DFT results

| formula | symmetry | case | theory | result |
|---|---|---|---|---|
| WVSe2Te2 | P-6m2, no. 187 | lattice parameters set to WMoSe2Te2 values | rev-vdW-DF2 | density of states within about 0.2 eV of the Fermi energy 0.518 states/eV per atom; spin polarisation of the electronic states near the Fermi level -33.92 %; highest spin moment of any atom 0.852 μB |
| AlBP2 | Cm | - | GGA-PBE | density of states within about 0.2 eV of the Fermi energy 0.194 states/eV per atom |